Task: estimate the r2SCAN on r2SCAN+rVV10 geometries result for intact adsorbed HNMe2 on fluorinated monoclinic HfO2(001), with 7.6 bridging F per nm² (coverage 0.95 per nm²) (remark: one of several forms of this termination; the surface is metastable, as it has a lower form).
Answer: vacuum level with the adsorbate relative to that of the adsorbate-free surface -0.87 eV

Q: What does r2SCAN on r2SCAN+rVV10 geometries give for reacted acetic acid (turned into C2H5O2 (with H from the slab, on Si)) on α-cristobalite SiO₂(101) slab with Si-H coverage of 4.9/nm² (at a coverage of 0.61/nm²) (remark: other products may be lower)?
A: The vacuum level with the adsorbate relative to that of the adsorbate-free surface is -0.19 eV.

Task: estimate the r2SCAN on r2SCAN+rVV10 geometries result for reacted CO (inserted into a surface Si-N bond) on amorphous Si3N4 with 4.3 F and 4.3 NH per nm² (coverage 0.86 per nm²) (remark: one small patch, and a learned potential made the glass; the surface is metastable, as it has a lower form; other products may be lower).
Answer: vacuum level with the adsorbate relative to that of the adsorbate-free surface 0.54 eV

Task: estimate the r2SCAN on r2SCAN+rVV10 geometries result for adsorbed atomic O on clean (1̄11)-oriented monoclinic ZrO₂ surface (at a coverage of 0.75/nm²).
Answer: vacuum level with the adsorbate relative to that of the adsorbate-free surface 0.08 eV